First-principles data

rhombohedral TiPt2Se3S3 (R3), superlattice, 1/1 stacking by rev-vdW-DF2 -> cell volume per atom 20.6 A^3/atom
cubic MnCo2 (Fd-3m) by MACE-MPA-0 (machine-learned potential) -> cell volume per atom 12.1 A^3/atom
tetragonal MnCo3Ga4 (P4/mmm) by MS2 (remark: doubtful) -> cell volume per atom 12.0 A^3/atom
hexagonal TiNiIn (P63/mmc) by r²SCAN -> cell volume per atom 15.7 A^3/atom
orthorhombic WAs (Pnma) by HSE -> cell volume per atom 16.1 A^3/atom
rhombohedral TiTaRuCo3 (R3m) by HSEsol -> cell volume per atom 12.4 A^3/atom
VPdPt (Pmmm), 1 + 1 superlattice by vdW-DF3-opt2 -> cell volume per atom 14.3 A^3/atom
orthorhombic CaCe3S4 (Cmmm) by GGA-PBEsol -> cell volume per atom 22.2 A^3/atom